{"compound": "In5Ga2Sb7", "space_group": "R3m", "method": "r2SCAN+D4", "density of states within about 0.4 eV of the Fermi level [states/eV per atom]": 0.053}
{"compound": "Sc4Co", "space_group": "No. 2", "method": "DFT-PBEsol", "density of states within about 0.4 eV of the Fermi level [states/eV per atom]": 1.183}
{"compound": "Hf2PTe2", "space_group": "No. 12", "method": "HSE06+D3(BJ)", "density of states within about 0.4 eV of the Fermi level [states/eV per atom]": 0.264}
{"compound": "Fe3Ni3Sb2As", "space_group": "P-6", "method": "PBEsol+SOC", "remark": "not the ground state", "density of states within about 0.4 eV of the Fermi level [states/eV per atom]": 0.861, "largest spin moment on one atom [μB]": 2.474, "largest orbital moment on one atom, in size [μB]": 0.084}